{"formula": "H-transfer step from adsorbed CHOH to the Ru(0001) surface, CHOH* → COH* + H*", "xc": "r²SCAN+rVV10//rev-vdW-DF2", "remark": "the same calculation in rev-vdW-DF2 missed its lab check; the saddle is mainly another motion than the bond's breaking", "transition-state energy relative to the adsorbed reactant [eV]": 0.14}